Computed values

compound & system & functional & remark & Fermi-level-independent charge state within the band gap of Si [e] \\
\hline
boron substituting for silicon with added hydrogen close to the interface between SiO$_2$ and Si(001) & Si side of interface 1, d = 3.7 Å & HSE06 & one site in one model; shallow levels aren't counted & 0.00 \\
Si4O5N2 on Si(001) & Si dangling bond (backed by three Si, a model of the Pb1 centre) with added SH near the interface, 1.1 Å into the Si from interface 2 & r2SCAN & one site in one model; shallow levels aren't counted; a lower structure may be missing & 0.00 \\
dangling bond on twofold Si-coordinated N with H added near the Si$_3$N$_4$/Si(001) interface & z = 4.2 Å into amorphous Si$_3$N$_4$, with z = 0 at interface 2 & HSE06 & one site in one model; shallow levels aren't counted; a lower structure may be missing & 0.00 \\
interstitial hydrogen near the interface between HfO$_2$ and Si(001) & 0.3 Å into the Si from interface 1, the upper (001) face of Si against HfO2, bonded to 1 O at charge +1, bonded to 2 Hf at charge -1 & HISS & one site in one model; shallow levels aren't counted; its depth differs with its charge & 1 \\
O vacancy near the interface of HfO$_2$/SiO$_2$ on the (001) surface of Si & 0.1 Å deep in a-SiO$_2$ from interface 1 with the top (001) surface of Si, 2-fold Si-coordinated site & r2SCAN & one site in one model; shallow levels aren't counted & 0.00 \\